Computed values

When SnHfSrPbO6 (space group Pmmm) (in the BaSrHfSnO6 lattice) is calculated with DFT-r2SCAN (remark: doubtful), the mean electron mass is 0.54 electron masses.